DFT results

DFT (r2SCAN) gives ScPt3In2 (#65) an electrons per atom (filled shells, In 5p) of 2.2 and a band centre from the Fermi level (filled shells, In 5p) of -4.40 eV.

DFT (r2SCAN) gives LaYW2C3 (Cm) an electrons per atom (filled shells, C 2p) of 3.2 and a band centre from the Fermi level (filled shells, C 2p) of -3.58 eV.

DFT (r2SCAN) gives Au6Zn5 (#71) an electrons per atom (filled shells, Au 5d) of 9.8, a band centre from the Fermi level (filled shells, Au 5d) of -4.88 eV, an electrons per atom (filled shells, Zn 3d) of 10 and a band centre from the Fermi level (filled shells, Zn 3d) of -7.84 eV.

DFT (r2SCAN) predicts that Y3Rh9B2As (P-3m1) has an electrons per atom (filled shells, Y 4d) of 1.8, a band centre from the Fermi level (filled shells, Y 4d) of -2.58 eV, an electrons per atom (filled shells, Rh 4d) of 8.3, a band centre from the Fermi level (filled shells, Rh 4d) of -2.46 eV, an electrons per atom (filled shells, B 2p) of 2.4 and a band centre from the Fermi level (filled shells, B 2p) of -4.55 eV.

DFT (r2SCAN) gives Zr6AlSn2 (#189) an electrons per atom (filled shells, Zr 4d) of 3.0, a band centre from the Fermi level (filled shells, Zr 4d) of -1.19 eV, an electrons per atom (filled shells, Al 3p) of 2.5, a band centre from the Fermi level (filled shells, Al 3p) of -1.65 eV, an electrons per atom (filled shells, Sn 5s) of 1.3 and a band centre from the Fermi level (filled shells, Sn 5s) of -7.63 eV.

DFT (r2SCAN) gives Co4RhPd (#216) an electrons per atom (filled shells, Co 3d) of 7.7, a band centre from the Fermi level (filled shells, Co 3d) of -3.27 eV, an electrons per atom (filled shells, Rh 4d) of 8.4, a band centre from the Fermi level (filled shells, Rh 4d) of -2.73 eV, an electrons per atom (filled shells, Pd 4d) of 9.3 and a band centre from the Fermi level (filled shells, Pd 4d) of -3.41 eV.

DFT (r2SCAN) predicts that HfRh5In4 (#123) has an electrons per atom (filled shells, Hf 5d) of 2.8, a band centre from the Fermi level (filled shells, Hf 5d) of -3.45 eV, an electrons per atom (filled shells, Rh 4d) of 8.5, a band centre from the Fermi level (filled shells, Rh 4d) of -2.74 eV, an electrons per atom (filled shells, In 5s) of 1.0 and a band centre from the Fermi level (filled shells, In 5s) of -7.02 eV.

DFT (r2SCAN) predicts that Sc5Cu (C2/m) has an electrons per atom (filled shells, Sc 3d) of 1.9, a band centre from the Fermi level (filled shells, Sc 3d) of -0.98 eV, an electrons per atom (filled shells, Cu 3d) of 9.7 and a band centre from the Fermi level (filled shells, Cu 3d) of -3.38 eV.